Simulation summary

Task: estimate the DFT (PBEsol) result for TiTaO4 (P-4m2).
Answer: lattice constant a 3.459 Å, lattice constant c 5.047 Å, density 8.053 g/cm³, mean distance to the nearest neighbour 1.977 Å, shortest distance from Ti to its first shell of neighbours 1.987 Å and longest distance from Ti to its first shell of neighbours 1.987 Å

Q: What does DFT (PBE) give for BaPd2CSe (P4mm)?
A: The density of states within about 0.2 eV of the Fermi level is 0.364 states/eV per atom.

Task: estimate the DFT (PBE) result for TiWSi4 (F222) (remark: doubtful: it includes the strain energy of another functional's geometry).
Answer: formation energy -0.42 eV per atom

Q: What does r2SCAN meta-GGA give for ZnO (P4/nmm) (remark: doubtful)?
A: The density of states within about 0.2 eV of the Fermi level is 0.022 states/eV per atom.

Q: What does GFN1-xTB (tight binding) give for Ti7CN6 (R-3m) (+2.4% strain applied along the [0001] axis)?
A: The volume is 9.4 Å³ per atom.

Task: estimate the DFT-LDA result for PbHgSTe (R3m) (remark: doubtful: the gap is so narrow that the bands may be inverted).
Answer: hole mass (harmonic mean over directions) 0.283 m_e

Q: What does r2SCAN meta-GGA give for α-trigermanium tetranitride (+2% biaxial strain parallel to (10-10))?
A: The hole mass (harmonic mean over directions) is 1.446 m_e.

Task: estimate the DFT (PBE) result for Na2BiSbO6 (R3) (+2% biaxial strain parallel to (0001)).
Answer: volume 14.8 Å³ per atom

Task: estimate the PBE0@PBE result for HfGeSi2O8 (Pm) (+3% biaxial strain in the (010) plane, other dimensions held).
Answer: calculated smallest direct gap 4.384 eV

Q: What does SevenNet-l3i5 (machine-learned potential) give for Sr2GeReO6 (P-3m1) (remark: not the ground state)?
A: The elastic constant C11 is 117.5 GPa, the elastic constant C12 is 43.42 GPa, the elastic constant C13 is 53.26 GPa, the elastic constant C33 is 157.7 GPa and the elastic constant C44 is -23.47 GPa.

Task: estimate the DFT (PBEsol) result for Na3Bi2 (C2/c).
Answer: volume 29.8 Å³ per atom

Q: What does PBE+D3 give for Ge3Si3N8 (Imm2) (+1.5% shear strain between [001] and [010])?
A: The mean electron effective mass is 0.36 electron masses.

Q: What does LAK give for PbSi4CGe4 (R3m)?
A: The density of states within about 0.2 eV of the Fermi level is 0.127 states/eV per atom.

Task: estimate the LAK result for ZrTa3Nb4N8 (P3m1) (-0.5% biaxial strain parallel to (0001)).
Answer: calculated band gap 0.00 eV

Task: estimate the DFT (PBEsol) result for CsHgAs3O6 (R3) (+1% biaxial strain parallel to (0001)).
Answer: calculated band gap 1.43 eV

Task: estimate the CHGNet 0.3.0 (machine-learned potential) result for Zn4S3Se (P3m1) (1.5 GPa).
Answer: volume 20.6 Å³ per atom